Ir single atom on defective free-standing 1H-WS2 monolayer with a four-atom vacancy (1 W + 3 neighbouring S) cut from the upper side (where the adatom comes to rest after approaching the upper face) was studied in r2SCAN+rVV10, where its q_Bader(Ir) equals -0.18 e, its Hirshfeld spin population of Ir, N↑ − N↓ equals 0.07 μ_B, its net magnetic moment (spin) equals 1 μ_B, its shortest Ir–S interatomic distance equals 2.30 Å and its shortest Ir–W interatomic distance equals 2.85 Å.
A surface Ir atom (bonded to 9 Ir, and to O of the adsorbate; 1.2 Å below the adsorbate-free surface's top heavy atom) beside intact adsorbed MoO2Cl2 on p(2×2)-O/Ir(111) (0.25 ML, fcc hollow) (coverage = 0.98/nm2) was studied in r2SCAN on r2SCAN+rVV10 geometries (remark: a bond of the surface opens), where its Q_Bader of Ir (ground state) equals 0.20 e and its final-state Bader charge of Ir, including the core-hole charge equals 0.03 e.
substitutional iridium on an tantalum site in a-TaC (averaged over the different sites) was studied in r2SCAN meta-GGA (remark: a learned potential made the glass), where its q_Bader(Ir) equals -0.21 e, its volume assigned to iridium by Bader partitioning of the charge density equals 18.1 Å3, its Ir magnetic moment equals 0.0 μ_B and its minimum interatomic distance to Ir equals 2.10 Å.
Within r2SCAN+rVV10, one Ir atom on free-standing pristine monolayer InSe (where it lands) is found to have a q_Bader(Ir) of -0.34 e, a Hirshfeld spin population of Ir, N↑ − N↓ of 0.49 μ_B, a net magnetic moment (spin) of 1 μ_B, a shortest Ir–Se interatomic distance of 2.30 Å and a shortest Ir–In interatomic distance of 2.57 Å.